DFT results

Crystal; Space group; Method; Result
FrICl6; R-3m; HSE06; calculated electronic band gap 2.85 eV
K3Gd(BO3)2; Pnnm; r²SCAN; "E_hull 0.0 meV/atom; cohesive energy per atom 5.67 eV per atom; ρ 3.61 g/cm3"
Rb2TiF6; P63mc; r²SCAN; "energy separation to the next conduction band 0.00 eV; mh 31 m₀; effective hole mass for density of states calculations 30 m₀; valence-band effective DOS at 300 K 4.1e+21 cm⁻³; energy separation ΔE to the next valence band 0.00 eV"
Th2PbC; R-3m; r²SCAN; E_form -0.50 eV per atom